First-principles data

Compound; Symmetry; Theory; Remark; Result
In5PtLa3; P-62m, #189; r2SCAN; -; resistivity ρ at 300 K 78.5 uOhm cm
Zr2PbBaO6; R3, #146; HSE06; -; E_form -2.97 eV/atom
Rh6Mg5As6; Im-3m, #229; r2SCAN; -; calculated band gap 0.00 eV
In2OsZr6; P-62m, #189; r2SCAN; -; E_form -0.35 eV/atom
Hf4NpC5; I4/mmm, #139; r2SCAN; -; E_form -0.88 eV/atom
SnBi2Tl2O6; P-3, #147; r2SCAN+rVV10; -; E_form -1.28 eV/atom
Ru2Y2I; R-3m, #166; r2SCAN; the magnetic order is undecided; total magnetic moment per atom 0.24 μB/atom
PbI2 (lead iodide); P21/c, #14; r2SCAN+rVV10; -; "minimum optical vibrational frequency 26 1/cm; highest vibrational frequency 119 1/cm"